First-principles data

IrZn$_{15}$ (space group P$\bar{6}$m2, hexagonal), interstitial chlorine atom
functional: r²SCAN
effective volume of one added chlorine atom: 103.0 Å3
net cell magnetic moment change ΔM for one added Cl atom: 0.00 μB

Ca$_{4}$Al$_{2}$Si$_{2}$O$_{11}$(100) slab (space group C2, monoclinic)
functional: r²SCAN
γ$_{surf}$: 1.4 J m-2

Zr$_{5}$Sb$_{3}$O (space group P6$_{3}$/mcm, hexagonal)
functional: r²SCAN
crystal density: 7.87 g/cm³
formation energy with respect to competing phases: 83 meV per atom
cohesive energy of the solid: 5.55 eV atom⁻¹
density of states at the Fermi level: 0.41 per eV per atom

Ni$_{3}$RhGe$_{4}$ (space group P2$_{1}$/m, monoclinic)
functional: r²SCAN
mean atomic volume: 14 A^3/atom